According to RPBE//rev-vdW-DF2, the reaction Mo(CH2CHCH2)Cp(CO)2* → MoCp(CO)2* + CH2CHCH2* on Mo(110) precovered with 11.4 H per nm² (1.75 nm² cell) (remark: the path may rise further; only an estimate, as no saddle converged) has a TS energy vs. gas-phase reactant of -0.04 eV.